Simulation summary

r2SCAN+rVV10 with HSE06 band edges predicts that the Hf2Si(101)/MgGeN2(100) interface (remark: this method failed a lab check: a barrier's change between two metals on one substrate) has an n-type SBH of 1.63 eV and a p-type SBH of 2.54 eV. r2SCAN+rVV10 with HSE06 band edges predicts that P63/mmc Lu(10-10) on P4mm BaTiO3(100) (remark: this method failed a lab check: a barrier's change between two metals on one substrate) has an n-type SBH of 0.02 eV and a p-type SBH of 3.27 eV. r2SCAN with hybrid band edges gives Zr0.6Ta0.4O2.2/GaAs (remark: a learned potential made the glass; this method failed its lab check) an electron tunneling barrier of 1.316 eV and a hole tunneling barrier of 2.94 eV. r2SCAN with HSE06 band edges predicts that NbPt2 on InAlAs2(001) (remark: this method failed its lab check) has an n-type SBH of 0.54 eV and a p-type SBH of 0.82 eV. r2SCAN with HSE06 band edges gives the HfGe–BeTe(001) interface (remark: this method failed its lab check) an n-type SBH of 1.50 eV and a p-type SBH of 0.90 eV. r2SCAN+rVV10 with HSE06 band edges gives P213 CoSi(110) on I-42m Cu2ZnGeS4(110) (remark: this method failed a lab check: a barrier's change between two metals on one substrate) an n-type SBH of 0.65 eV and a p-type SBH of 1.01 eV. r2SCAN with HSE06 band edges gives the K–Si(111) interface an n-type SBH of 0.85 eV and a p-type SBH of 0.26 eV. In the lab, K on Si shows a Schottky barrier for electrons of 0.73 eV ((111) face, 80 K, n-type Si, polycrystalline metal, UHV cleaved, C-V). r2SCAN+rVV10 with HSE06 band edges gives the LaB6(111)/Ca3VN3(010) interface (remark: this method failed a lab check: a barrier's change between two metals on one substrate) an n-type SBH of 1.29 eV and a p-type SBH of 0.61 eV. r2SCAN+rVV10 with HSE06 band edges gives the Si2N2O(110) (sinoite type)–Re(0001) interface an n-type SBH of 3.96 eV. r2SCAN with HSE06 band edges predicts that WIr3 on 4H-SiC(000-1) (remark: this method failed its lab check) has an n-type SBH of 2.49 eV and a p-type SBH of 0.65 eV. r2SCAN+rVV10 with HSE06 band edges predicts that Pnma TiSi(001) on P63/m Sr3GaN3(0001) (remark: this method failed a lab check: a barrier's change between two metals on one substrate) has an n-type SBH of -0.51 eV and a p-type SBH of 1.93 eV. r2SCAN with HSE06 band edges predicts that TiNi2Ga on N-terminated diamond(001) (remark: this method failed its lab check) has an n-type SBH of 3.77 eV and a p-type SBH of 1.52 eV. r2SCAN with hybrid band edges gives Sr0.8Al0.2O1.1/Si3Ge (remark: a learned potential made the glass; this method failed its lab check) an electron tunneling barrier of 1.481 eV and a hole tunneling barrier of 2.576 eV. r2SCAN+rVV10 with HSE06 band edges predicts that Cu3Au(111) on HfO2(110) (polar orthorhombic hafnia structure) has an n-type SBH of 2.88 eV. r2SCAN with HSE06 band edges gives VN on O-terminated diamond(001) (remark: this method failed its lab check) an n-type SBH of 3.32 eV and a p-type SBH of 1.97 eV. r2SCAN with HSE06 band edges predicts that the LuB2–c-BN(110) interface (remark: this method failed its lab check) has an n-type SBH of 2.65 eV and a p-type SBH of 3.13 eV.